Crystal	Symmetry	System	Method	Remark	Result
osbornite (TiN)	-	-	LDA	-	density of states within about 0.4 eV of the Fermi level 0.395 states/eV per atom
InZr3	I4/mmm	neutral In antisite on the Zr site (site 1 of 2), periodic cell with 36 atoms	HSE06	-	density of states within about 0.4 eV of the Fermi level 0.707 states/eV per atom
La2Rh4AlGe3	P-4m2	neutral Rh vacancy (site 1 of 3), 30-atom cell	PBEsol	-	density of states within about 0.4 eV of the Fermi level 0.630 states/eV per atom
Cu9ScMg2	C2/m	neutral Cu-site vacancy (site 3 of 3), periodic cell with 36 atoms	HSE06	-	density of states within about 0.4 eV of the Fermi level 0.356 states/eV per atom
Chevrel-phase Mo6KS8	-	Cl substituting for S (3-fold site), 1-in-16 replacement	r²SCAN	-	density of states within about 0.4 eV of the Fermi level 0.533 states/eV per atom
Al2PdLaGe	C2	-	mBEEF	-	density of states within about 0.4 eV of the Fermi level 0.246 states/eV per atom
PdRh2Mg6	P-3m1	Zn substituting for Mg (next to 3 Mg, 1 Pd and 3 Rh), 1-in-24 replacement	optB88-vdW	-	density of states within about 0.4 eV of the Fermi level 0.345 states/eV per atom
Pd2Ge3	Pnma	Co substituting for Pd (6-fold site), 12.5% Co doping	PBEsol	-	density of states within about 0.4 eV of the Fermi level 0.310 states/eV per atom
Pt2GeSi	Pmc21	-	r2SCAN+SOC	-	density of states within about 0.4 eV of the Fermi level 0.250 states/eV per atom
Mn3NbTi2	P4/mmm	-	PBEsol	-	density of states within about 0.4 eV of the Fermi level 0.959 states/eV per atom; spin polarisation near the Fermi level -2.17 %; largest spin moment on one atom 0.099 μB
Sn3Si5C6Ge2	P1	B substituting for C (site 4 of 6), 1 in 12	LDA	-	density of states within about 0.4 eV of the Fermi level 0.060 states/eV per atom
InAl5	P4/mmm	neutral In-on-Al antisite (site 3 of 3), 54-atom cell	mTASK	doubtful	density of states within about 0.4 eV of the Fermi level 0.329 states/eV per atom
Y8As3Te4S	R-3m	neutral S-on-Te antisite (site 1 of 2), 32-atom cell	LDA	-	density of states within about 0.4 eV of the Fermi level 0.390 states/eV per atom
AlCu7Co4	Cm	neutral Co-site vacancy (next to 1 Al, 4 Co and 7 Cu), periodic cell with 36 atoms	optPBE-vdW	-	density of states within about 0.4 eV of the Fermi level 0.795 states/eV per atom; spin polarisation near the Fermi level -52.57 %; net spin moment of the cell 13.96 μB; largest spin moment on one atom 1.423 μB
CaIrO3	P6322	Sb substituting for Ir, 1 in 6	HSE06	-	density of states within about 0.4 eV of the Fermi level 0.373 states/eV per atom
WRb2ClBr5	I4mm	-	HSEsol	doubtful: a missing or small moment may come from starting with too little spin, or none	density of states within about 0.4 eV of the Fermi level 0.360 states/eV per atom